DFT results

r²SCAN+rVV10 predicts that the reaction P=O + HF → P(F)-OH of one molecule with one P=O bond in Si28B6P4O75 glass (a borophosphosilicate with Si, B and P in the atomic proportions 14:3:2) (at one 1.45 Å bond picked as typical, with the attacked P bonded to O at 1.45, O at 1.57, O at 1.57 and O at 1.58 Å, and the double bond's O to P at 1.45 Å, the 2nd of 2 such, at the transition state) (remark: the glass is a bond-switching model) has an imaginary wavenumber with the rest of the glass held still of 438 cm-1, a distance from the attacked P to the double bond's O of 1.54 Å, a distance from the attacked P to the molecule's F of 2.18 Å, a distance from the molecule's F to the transferred H of 1.39 Å and a distance from the double bond's O to the transferred H of 1.06 Å.
r²SCAN+rVV10 predicts that the reaction Si-CH3 + NH3 → Si-NH2 + CH4 of one molecule with one Si-CH3 bond in amorphous SiCN:H with a hydrogen content of 39 at.% (simulation cell Si36N22C28H54) (transition state for one representative 1.87 Å Si–C bond, attacked Si coordinated by 2 N and 2 C, leaving C by 3 H and 1 Si at 107°, 111° and 115° to that bond) (remark: the glass is a bond-switching model) has an imaginary wavenumber with the rest of the glass held still of 476 cm-1, a distance from the attacked Si to the leaving C of 2.69 Å, a distance from the attacked Si to the molecule's N of 1.83 Å, a distance from the molecule's N to the transferred H of 1.06 Å and a distance from the leaving C to the transferred H of 1.78 Å.
r²SCAN+rVV10 predicts that the reaction Si-CH3 + H2O → Si-OH + CH4 of one molecule with one Si-CH3 bond in porous organosilica glass (SiCOH) with Me/Si = 2/3 (simulation cell: Si27C18O45H54) (TS for breaking one 1.83 Å Si-C bond singled out for low TS energy, attacked Si center bearing 3 O and 1 C, outgoing C attached to 3 H and 1 Si with its other bonds 110°, 110° and 112° from the one that breaks) (remark: the glass is a bond-switching model) has an imaginary wavenumber with the rest of the glass held still of 1142 cm-1, a distance from the attacked Si to the leaving C of 2.17 Å, a distance from the attacked Si to the molecule's O of 1.82 Å, a distance from the molecule's O to the transferred H of 1.25 Å and a distance from the leaving C to the transferred H of 1.35 Å.
r²SCAN+rVV10 gives the reaction P=O + H2O → P(OH)-OH of one molecule with one P=O bond in phosphosilicate glass (PSG) with P:Si = 1:8 (Si32P4O74 model) (at one 1.45 Å bond picked as typical, with the attacked P bonded to O at 1.45, O at 1.55, O at 1.55 and O at 1.59 Å, and the double bond's O to 1 P, at the transition state) (remark: the glass is a bond-switching model) an imaginary wavenumber with the rest of the glass held still of 1004 cm-1, a distance from the attacked P to the double bond's O of 1.53 Å, a distance from the attacked P to the molecule's O of 2.06 Å, a distance from the molecule's O to the transferred H of 1.34 Å and a distance from the double bond's O to the transferred H of 1.14 Å.
r²SCAN+rVV10 gives the reaction Si-H + CH3OH → Si-OCH3 + H2 of one molecule with one Si-H bond in hydrogenated amorphous silicon nitride (a-SiN:H, 20 at.% H, Si44N62H26 supercell) (at one 1.47 Å bond picked as typical, with the attacked Si bonded to H at 1.47, N at 1.69, N at 1.70 and N at 1.71 Å, and the leaving H to 1 Si, at the transition state) (remark: the glass is a bond-switching model) an imaginary wavenumber with the rest of the glass held still of 1062 cm-1, a distance from the attacked Si to the leaving H of 1.66 Å, a distance from the attacked Si to the molecule's O of 1.95 Å, a distance from the molecule's O to the transferred H of 1.28 Å and a distance from the leaving H to the transferred H of 0.96 Å.
r²SCAN+rVV10 gives the reaction Ta-O + H2O → Ta-OH + H-O of one molecule with one Ta-O bond in a-Ta2O5 (at the TS for cleavage of one typical Ta–O bond (length 1.81 Å, Ta–O–Ta angle 141°, Ta center bound to 5 O, departing O to 2 Ta)) (remark: a learned potential made the glass; the attacked bond doesn't fully break) an imaginary wavenumber with the rest of the glass held still of 417 cm-1, a distance from the attacked Ta to the leaving O of 1.97 Å, a distance from the attacked Ta to the molecule's O of 2.12 Å, a distance from the molecule's O to the transferred H of 1.32 Å and a distance from the leaving O to the transferred H of 1.12 Å.
r²SCAN+rVV10 gives the reaction Si-O + HF → Si-F + H-O of one molecule with one Si-O bond in amorphous SiO2 (at one 1.62 Å bond picked for a low transition state, with the attacked Si bonded to 4 O, and the leaving O to 2 Si at an angle of 128° to the bond, at the transition state) (remark: a learned potential made the glass; the highest of 2 saddles) an imaginary wavenumber with the rest of the glass held still of 603 cm-1, a distance from the attacked Si to the leaving O of 1.75 Å, a distance from the attacked Si to the molecule's F of 1.90 Å, a distance from the molecule's F to the transferred H of 1.22 Å and a distance from the leaving O to the transferred H of 1.16 Å.
r²SCAN+rVV10 predicts that the reaction Si-C + H2 → Si-H + H-C of one molecule with one Si-C bond in amorphous silicon oxycarbide with 9% C and no H (modelled as Si42C10O64) (at one 1.92 Å bond picked as typical, with the attacked Si bonded to 2 O and 2 C, and the leaving C to 4 Si at angles of 100°, 110° and 113° to the bond, at the transition state) (remark: the glass is a bond-switching model; other bonds change too) has an imaginary wavenumber with the rest of the glass held still of 919 cm-1, a distance from the attacked Si to the leaving C of 2.47 Å, a distance from the attacked Si to the molecule's attacking H of 1.68 Å, a distance from the molecule's attacking H to the transferred H of 1.00 Å and a distance from the leaving C to the transferred H of 1.39 Å.
r²SCAN+rVV10 gives the reaction Si-OH + H2O → Si-OH + H2O of one molecule with one Si-OH bond in non-crystalline SiO2 with 1 mol of OH per 6 mol of Si (simulation cell Si36O75H6) (at one 1.62 Å bond picked as typical, with the attacked Si bonded to 4 O, and the leaving O to 1 H and 1 Si at an angle of 118° to the bond, at the transition state) (remark: the glass is a bond-switching model; the highest of 2 saddles) an imaginary wavenumber with the rest of the glass held still of 598 cm-1, a distance from the attacked Si to the leaving O of 1.76 Å, a distance from the attacked Si to the molecule's O of 1.96 Å, a distance from the molecule's O to the transferred H of 1.41 Å and a distance from the leaving O to the transferred H of 1.08 Å.
r²SCAN+rVV10 predicts that the reaction Si-N + NH3 → Si-NH2 + H-N of one molecule with one Si-N bond in amorphous Si52N56H16 (a model of Si-rich SiN:H at 13 at.% H concentration) (at one 1.78 Å bond picked as typical, with the attacked Si bonded to 3 N and 1 Si, and the leaving N to 3 Si at angles of 116° and 122° to the bond, at the transition state) (remark: the glass is a bond-switching model; the attacked bond doesn't fully break) has an imaginary wavenumber with the rest of the glass held still of 1185 cm-1, a distance from the attacked Si to the leaving N of 2.01 Å, a distance from the attacked Si to the molecule's N of 1.93 Å, a distance from the molecule's N to the transferred H of 1.32 Å and a distance from the leaving N to the transferred H of 1.24 Å.
r²SCAN+rVV10 gives the reaction Hf-N + H2O → Hf-OH + H-N of one molecule with one Hf-N bond in a-Hf2Si2O5N2 (at one 2.08 Å bond picked for a low transition state and for a low product, with the attacked Hf bonded to 3 N and 2 O, and the leaving N to 1 Si and 2 Hf at angles of 97° and 117° to the bond, at the transition state) (remark: a learned potential made the glass; other bonds change too; the attacked bond doesn't fully break) an imaginary wavenumber with the rest of the glass held still of 1034 cm-1, a distance from the attacked Hf to the leaving N of 2.15 Å, a distance from the attacked Hf to the molecule's O of 2.93 Å, a distance from the molecule's O to the transferred H of 1.23 Å and a distance from the leaving N to the transferred H of 1.38 Å.
r²SCAN+rVV10 predicts that the reaction Si-H + H2O → Si-OH + H2 of one molecule with one Si-H bond in hydrogenated amorphous silicon carbonitride (SiCN:H) with 21% H (modelled as Si46N32C26H28) (at one 1.46 Å bond picked as typical, with the attacked Si bonded to 1 H and 3 N, and the leaving H to 1 Si, at the transition state) (remark: the glass is a bond-switching model) has an imaginary wavenumber with the rest of the glass held still of 1147 cm-1, a distance from the attacked Si to the leaving H of 1.67 Å, a distance from the attacked Si to the molecule's O of 1.83 Å, a distance from the molecule's O to the transferred H of 1.33 Å and a distance from the leaving H to the transferred H of 0.97 Å.
r²SCAN+rVV10 gives the reaction Si-C + H2O → Si-OH + H-C of one molecule with one Si-C bond in amorphous hydrogenated silicon carbide (a-SiC:H) containing 42 at.% hydrogen (Si40C44H60 model) (at one 1.88 Å bond picked as typical, with the attacked Si bonded to 4 C, and the leaving C to 2 H and 2 Si at angles of 107°, 108° and 111° to the bond, at the transition state) (remark: the glass is a bond-switching model) an imaginary wavenumber with the rest of the glass held still of 832 cm-1, a distance from the attacked Si to the leaving C of 2.24 Å, a distance from the attacked Si to the molecule's O of 2.00 Å, a distance from the molecule's O to the transferred H of 1.29 Å and a distance from the leaving C to the transferred H of 1.27 Å.
r²SCAN+rVV10 gives the reaction Si-CH3 + HCl → Si-Cl + CH4 of one molecule with one Si-CH3 bond in OSG (SiCOH) with one methyl group per Si atom (modeled as Si22C22O33H66) (transition state for one representative 1.84 Å Si–C bond, attacked Si coordinated by 3 O and 1 C, leaving C by 3 H and 1 Si at 110°, 111° and 112° to that bond) (remark: the glass is a bond-switching model) an imaginary wavenumber with the rest of the glass held still of 159 cm-1, a distance from the attacked Si to the leaving C of 2.27 Å, a distance from the attacked Si to the molecule's Cl of 2.79 Å, a distance from the molecule's Cl to the transferred H of 2.01 Å and a distance from the leaving C to the transferred H of 1.18 Å.
r²SCAN+rVV10 predicts that the reaction Si-O + HF → Si-F + H-O of one molecule with one Si-O bond in amorphous SiOₓ with x = 1.5 (modelled as Si44O66) (at one 1.63 Å bond picked as typical, with the attacked Si bonded to 3 O and 1 Si, and the leaving O to 2 Si at an angle of 146° to the bond, at the transition state) (remark: the glass is a bond-switching model) has an imaginary wavenumber with the rest of the glass held still of 135 cm-1, a distance from the attacked Si to the leaving O of 1.80 Å, a distance from the attacked Si to the molecule's F of 1.92 Å, a distance from the molecule's F to the transferred H of 1.38 Å and a distance from the leaving O to the transferred H of 1.05 Å.
r²SCAN+rVV10 gives the reaction Si-CH3 + NH3 → Si-NH2 + CH4 of one molecule with one Si-CH3 bond in carbon-doped oxide (SiCOH) with one CH3 for every three Si (amorphous Si30C10O55H30 model) (TS for breaking one 1.83 Å Si-C bond singled out for low TS energy, attacked Si center bearing 3 O and 1 C, outgoing C attached to 3 H and 1 Si with its other bonds 110°, 111° and 112° from the one that breaks) (remark: the glass is a bond-switching model) an imaginary wavenumber with the rest of the glass held still of 1377 cm-1, a distance from the attacked Si to the leaving C of 2.30 Å, a distance from the attacked Si to the molecule's N of 1.81 Å, a distance from the molecule's N to the transferred H of 1.23 Å and a distance from the leaving C to the transferred H of 1.47 Å.